Calculations on Ti3ReAu2 in P4/mmm with PBEsol yield a cell volume per atom of 16.0 A^3/atom. Calculations on Au2SnInSb in P3m1 with r2SCAN yield a cell volume per atom of 24.5 A^3/atom.